Compound, Space group, Method, Magnetic moment [μB per atom]
rock-salt zirconium monoboride, #225, r²SCAN+rVV10, 0.00